First-principles data

* amorphous InGaZnO4 (cooled at 270 K/ps), O atom (neighbours Ga at 1.92 Å (which has 4 O), Zn at 2.03 Å (4 O), Zn at 2.07 Å (3 O), In at 2.12 Å (5 O); 2.48 Å from the defect) at an O vacancy (charge 0; the missing O was bonded to 2 In and 1 Zn; nearest metals Zn at 1.7 Å, In at 1.9 Å, In at 2.4 Å, Zn at 2.9 Å and Zn at 3.1 Å): DFT (r2SCAN) (remark: not checked against measurements; a learned potential made the glass; with the core hole its sign may differ) initial-state O 1s core-level binding energy shift relative to the O average in the defect-free film 0.74 eV, initial-state contribution to the O 1s binding energy shift, referenced to the same atom with no defect present 0.59 eV